Simulation summary

Compound	Symmetry	Case	Theory	Remark	Result
aqueous species Sn(C$_2$H$_4$NO$_2$)(H$_2$O)$_2$⁺	-	distorted seesaw, singlet, ligand bound by 1 amine N and 1 carboxyl O; ligand, in any protonation state: glycinate	ωB97M-V/SMD//B3LYP-D4 with no outer waters	-	intrinsic atomic orbital (IAO) charge of the Sn atom 1.18 e; intrinsic atomic orbital charge on the glycinate ligand -0.47 e; mean IAO partial charge on the H₂O ligands 0.14 e; charge of the most positive hydrogen atom in the intrinsic atomic orbital basis 0.442 e
c-BN	-	hydrogen interstitial defect adjacent to a substitutional carbon impurity at the nitrogen site, charge 0, atom: B with 1 C at 1.56 Å and 3 N at 1.56 to 1.57 Å, 1.6 Å from the defect	HSE06 ΔSCF on r2SCAN geometries	such values missed their lab check, which had only other elements	B 1s core-level binding energy shift from the defect-free crystal -0.94 eV
ferroelectric orthorhombic (Pca2_1) ZrO$_2$ (001) film sandwiched between short-circuited LaO-terminated LaNiO$_3$(001) electrodes	-	8 cation planes thick, cubic perovskite LaNiO3 strained to fit the film, abrupt single-domain model, polarization counted from cubic fluorite	PBEsol on r2SCAN+rVV10 geometries	the same calculation in HSE06 missed its lab check; the electrode is strained by up to 5.7%; an electrode reconstructed	electron barrier Φ$_e$ at the interface with negative bound polarization charge 2.46 eV; n-type SBH (polarization into the interface) 2.18 eV; depth of the valence-band maximum below the electrode Fermi level (P away from the interface) 1.34 eV; p-type Schottky barrier with polarisation pointing towards the interface 1.62 eV
gas-phase CH3OH activation by PtCl2(CO) through oxidative addition to yield PtH(CH3O)Cl2(CO)	-	-	CCSD(T)//ωB97X-D3(BJ)	the same calculation in ωB97M-V missed its lab check on transition metals' reaction enthalpies	enthalpy of reaction at 298 K 43.6 kJ mol⁻¹
the asymmetric 48.9° grain boundary (1 -4 0)/(-10 -2 7) (Σ51) in fluorite CoSi2	-	-	RPBE	not checked against measurements	grain-boundary energy γ$_{GB}$ 1.2 J/m²
Si2H6 adsorbed on fluorinated wurtzite ZnO(10-10), with 11.9 F per nm²	-	coverage 0.75 per nm², intact	r2SCAN+rVV10	not checked against measurements; the surface is metastable, as it has a lower form; at best metastable, as a reacted form is lower in r2SCAN+rVV10	adsorption energy E$_{ads}$ (negative = exothermic) -0.54 eV
AlI$_3$ + CuI → AlI$_4$ + Cu reaction with all species adsorbed on Al-terminated θ-CuAl$_2$(001)	-	-	rev-vdW-DF2	further bonds break past the saddle	length of the breaking Cu-I bond in the transition state 4.06 Å; Al-I separation at the saddle point for the nascent bond 3.10 Å; ν$_{imag}$ of the transition state (magnitude, slab frozen) 35 cm⁻¹; q$_{Bader}$(ads) at the TS -2.44 e; zero-point energy correction to the forward activation energy -0.02 eV
Ni2Al3	P-3m1	interstitial W	r²SCAN	-	Ω$_{rel}$ (supercell size: 180 sites) 10.3 Å3; minimum interatomic distance between the defect atom and Al 2.56 Å; Q$_{Bader}$(W), defect atom -2.89 e
Au at an Ta site in a-Ru$_{37}$Ta$_{37}$N$_{26}$	-	averaged over sites	r²SCAN	not checked against measurements; a learned potential made the glass; only 2 sites gave a value	substitution energy relative to bulk Au and bulk Ta 2.78 eV
non-crystalline In–Ga–Zn oxide with [In]:[Ga]:[Zn] = 1:2:1	-	Zn atom (bonded to 3 O at 1.88 to 1.96 Å), pristine, quenched model 3	r²SCAN	such values missed their lab check; a learned potential made the glass	nuclear quadrupole coupling constant C_Q of ⁶⁷Zn 49.9 MHz; electric-field-gradient (EFG) asymmetry η 0.48
dissociation of adsorbed SiHI$_2$ into adsorbed SiHI and I on the Co/Si-terminated CoSi(100) surface	-	-	harmonic transition-state theory on r2SCAN+rVV10//rev-vdW-DF2	the same calculation in rev-vdW-DF2 missed its lab check on barriers; the slab's lower magnetic state isn't used	log10(k$_1$/s⁻¹), forward step, T = 200 °C 10.5; log10(k$_1$/s⁻¹), forward step, T = 300 °C 10.9; log10(k$_1$/s⁻¹), forward step, T = 400 °C 11.2
gaseous AlH2(nPr)⁺	-	doublet, cation of: dihydrido(propyl)aluminium	ωB97X-D3(BJ)	-	Al–H distance (center to ligand) 1.558 Å; Al–C distance (center to ligand) 2.205 Å; smallest ∠(C–Al–H) 106 deg; widest C–Al–H angle 107 deg; angle H-Al-H 145 deg
non-crystalline In–Ga–Zn oxide with [In]:[Ga]:[Zn] = 2:1:3	-	O atom (bonded to 1 In, 1 Ga and 1 Zn; 3.61 Å from the defect) at an O vacancy holding two H (charge +2; as one H on metal and a hydroxyl; the missing O was bonded to 1 In and 3 Zn; nearest metals Zn at 1.7 Å, Zn at 2.2 Å, Zn at 2.2 Å, In at 2.5 Å and Zn at 3.0 Å)	r²SCAN	such values missed their lab check; a learned potential made the glass	¹⁷O quadrupolar coupling constant C_Q 4.20 MHz; electric-field-gradient (EFG) asymmetry η 0.72
low-density amorphous InGaZnO$_4$ (5.24 g/cm³)	-	In atom (neighbours O at 2.12, 2.15, 2.16 and 2.25 Å; H at 1.86 Å; nearest metal Zn at 2.97 Å; 1.86 Å from the defect) at an O vacancy holding one H (charge +1; as H on metal; the missing O was bonded to 2 In and 1 Zn; nearest metals In at 2.0 Å, In at 2.1 Å, Zn at 2.2 Å, Zn at 3.1 Å and Ga at 3.2 Å)	r2SCAN ΔSCF	not checked against measurements; a learned potential made the glass; without the cell's charged background, about 0.2 eV higher per unit of positive charge	In 3d BE shift vs. mean In BE of the defect-free film 0.41 eV
WO$_3$	#14	phosphorus interstitial defect	r2SCAN with HSE06 band edges	a lower state may be missing; a charge may not be stable; a further charge may be stable	highest stable charge q 5 e
YF$_3$(010) facet	-	reaction Y* + 3 F* + H2(g) → Y vacancy + YHF2(g) + HF(g) at a top Y atom (originally bonded to 8 F), cell area 1.66 nm²	HSE06-D3(BJ)//r2SCAN+rVV10	r2SCAN+rVV10 missed its lab check on which materials etch	energy change of the overall reaction per etched atom 8.21 eV
aqueous H$_2$O + Ti(NH$_2$)$_3$(NHTi(NH$_2$)$_3$) reaction that gives Ti(NH$_2$)$_4$ + Ti(OH)(NH$_2$)$_3$	-	1 mol dm⁻³ in pure water, undissociated forms, no explicit solvent	ωB97M-V/C-PCM//B3LYP-D4	checked against only a few measurements	ΔG$_{rxn}$ at 25 °C -88.3 kJ mol⁻¹
hydroxylated monoclinic ZrO2(-111), with 4.5 bridging OH per nm²	-	reaction C6H11O* + H2 → C6H12O + H* at a full inhibitor layer of 3-hexyne (bound by hexyne + H* → C6H11*; 3.0 per nm²), 1.33 nm² cell, gas at 10 Pa	transition-state theory on HSE06-D3(BJ)//r2SCAN+rVV10	r2SCAN+rVV10 missed its lab check on layers' densities and losses; a higher saddle may lie on the way	Arrhenius E$_a$ of the reaction from the adsorbed state at 250 °C 1.22 eV; log10 of the rate constant from the adsorbed state in s⁻¹ at 250 °C -0.3; log10(k$_{rev}$/s⁻¹) at 250 °C 11.7; log10 of the reaction probability per surface collision at 250 °C -16.4
OH-terminated amorphous SiO$_2$ (4.1 OH nm⁻²)	-	reaction O-H* + MoCl5 → O-MoCl4* + HCl at a full inhibitor layer of 1,3-diisopropylimidazol-2-ylidene (bound by IiPr + H* → C9H17N2*; 0.7 per nm²), supercell area 1.45 nm², p$_{gas}$ = 10 Pa	transition-state theory on HSE06-D3(BJ)//r2SCAN+rVV10	not checked against measurements; an unconfirmed saddle; one patch of a glass that a learned potential made; the slab has a lower form; with estimated vibrations	log10 of the site-normalized net reaction rate in s⁻¹ at 250 °C, with competing channels neglected -6.0; log10 of the site-normalized net reaction rate in s⁻¹ at 400 °C, with competing channels neglected -1.7; log10 of the site-normalized net reaction rate in s⁻¹ at 550 °C, with competing channels neglected 0.4
anatase TiO2	I41/amd	Sb on Ti's site	HSE	-	minimum Sb–O interatomic distance in charge state +1 1.96 Å; Sb displacement from the ideal lattice site, charge state +1 0.00 Å
bare TiN(100) slab	-	reaction InCp → In* + C5H5* (InCp = (cyclopentadienyl)indium), supercell area 1.16 nm², p$_{gas}$ = 10 Pa	transition-state theory on r2SCAN+rVV10	this method missed its lab check on sticking probabilities; a lower path may exist	log10(k$_{rev}$/s⁻¹) at 250 °C 4.0
gaseous WF2Cl4⁺	-	doublet, cation of: tetrachlorodifluorotungsten	ωB97X-D3(BJ)	-	widest Cl–W–F angle 92 deg; angle F-W-F 172 deg
fully strained (unrelaxed in-plane) epitaxial Rh layer on Ni(111)	-	2 ML	r2SCAN+rVV10	-	electronic work function (EWF) 5.38 eV; nearest-neighbour distance between first-layer atoms and substrate Ni atoms 2.58 Å; q$_{Bader}$ per atom (first layer) -0.04 e; absolute value of the Hirshfeld-projected spin moment per atom, top layer 0.12 Bohr magnetons; surface d-band center vs. E$_F$, top layer -2.45 eV
an O vacancy with added F near the interface of amorphous HfO2 on amorphous InGaZnO4	-	6.3 Å into the amorphous InGaZnO4 from interface 1	HSE	one site in one model; not checked against measurements	binding energy E$_b$ referenced to an isolated F atom, positive for a bound state, with the defect charge unchanged at +1 5.82 eV